Within r²SCAN-D4//ωB97X-D3(BJ), the gas-phase ion-pair formation e⁻ + TaCl4(OiPr) → TaCl4⁻ + OiPr⁺ (rearranged) + e⁻ (remark: not checked against measurements; a ground state's spin is unsure) is found to have a thermochemical threshold energy at 0 K of 8.15 eV.